Computed values

formula  symmetry  method  remark  E$_{f}$ [eV atom⁻¹]  expt.
Al$_{2}$BiO$_{6}$Y  I-42m, #121  DFT (LDA)  doubtful: it includes the strain energy of another functional's geometry  -3.03  -
Ge$_{2}$HfO$_{8}$Zr  Cm, #8  RPBE  doubtful: it includes the strain energy of another functional's geometry  -2.31  -
AlAsGaN  P3m1, #156  DFT (r2SCAN)  doubtful: it includes the strain energy of another functional's geometry  -0.48  -
anhydrite (CaO$_{4}$S)  Cmcm, #63  DFT (PBEsol)  -  -2.31  formation enthalpy = -342.76 kcal/mol (anhydrite, insoluble)
As$_{3}$HgNaO$_{6}$  R3, #146  MACE-MPA-0 (machine-learned potential)  -  -1.21  -
Cl$_{2}$Fe  R-3m, #166  PET-OMat-S (machine-learned potential)  doubtful: it includes the strain energy of another functional's geometry  -0.88  formation enthalpy = -341.79 kJ/mol (298.15 K)
Ca$_{3}$Cr$_{4}$Ga$_{4}$  I-43m, #217  DFT (PBE)  -  0.01  -
Mg$_{3}$Pd$_{5}$  Pbam, #55  PW91  doubtful: it includes the strain energy of another functional's geometry  -0.67  -
ZrTeSe  P3m1  PET-MAD-S 1.6 (machine-learned potential)  doubtful: it includes the strain energy of another functional's geometry  -1.30  -
Nb$_{2}$O$_{8}$VW  Cmm2, #35  LAK  doubtful: it includes the strain energy of another functional's geometry  -2.73  -
CuNaSe  P4/nmm, #129  DFT (LDA)  -  -0.61  -
C$_{5}$Si$_{4}$Sn  I-4m2, #119  PET-OMAD-S (machine-learned potential)  -  0.00  -
Cd2Sn2SSe3  R3m  DFT (LDA)  -  -0.46  -
MgNiO$_{10}$Zn$_{8}$  Cm, #8  PBE+U  -  -1.83  -
C$_{4}$GeSnV$_{4}$  P3m1, #156  r2SCAN+rVV10  doubtful: it includes the strain energy of another functional's geometry  0.16  -
CdTe$_{2}$Zn  P3m1, #156  SCAN  doubtful: it includes the strain energy of another functional's geometry  -0.46  -
Ta2CuAl5  P4/mmm  DFT (PBEsol)  doubtful: it includes the strain energy of another functional's geometry  -0.19  -
C$_{7}$GePb$_{2}$Si$_{6}$  P3m1, #156  DFT (PBEsol)  -  0.40  -
Sr2HfZrO6  P4/mmm  DFT (PBE)  doubtful: it includes the strain energy of another functional's geometry  -3.34  -
HfSeTe  P-6m2  rev-vdW-DF2  -  -0.90  -
AsTa  P6$_{3}$mc, #186  DFT (PBEsol)  -  0.17  -
Ge$_{2}$Si  Pmn2$_{1}$, #31  DFT (r2SCAN)  -  0.02  -
Ge$_{4}$Ni$_{2}$PtRu  Pm, #6  DFT (PBE)  doubtful: it includes the strain energy of another functional's geometry  -0.28  -
Ge$_{3}$SnTe$_{4}$  C2/m, #12  AM05  -  -0.13  -
Ni$_{3}$PdSi$_{4}$  Pm, #6  DFT (r2SCAN)  doubtful: it includes the strain energy of another functional's geometry  -0.46  -
L12 AuNi$_{3}$  -  LAK  doubtful: it includes the strain energy of another functional's geometry  0.14  -
CNTa$_{2}$  C2/m, #12  DFT (LDA)  -  -1.17  -
Ge$_{3}$P$_{4}$  Fd-3m, #227  DFT (PBE)  doubtful  0.24  -
MoSe$_{3}$TaTe  P3m1, #156  rSCAN  doubtful: it includes the strain energy of another functional's geometry  -0.70  -
AsFIn$_{2}$  P4/nmm, #129  PBE+D3  doubtful: it includes the strain energy of another functional's geometry  -0.83  -
BaAl2HfO6  P4/mmm  revPBE  -  -2.59  -
Al$_{2}$O$_{4}$Zn spinel  -  DFT (PBEsol)  -  -2.70  formation enthalpy = -2071 kJ/mol (298 K)